According to HSE06, on the structure from r²SCAN+rVV10, defect chalcopyrite CdAl<sub>2</sub>Te<sub>4</sub> in I-4 has an electronic contribution to the relative permittivity at the HSE06 level of 6.97.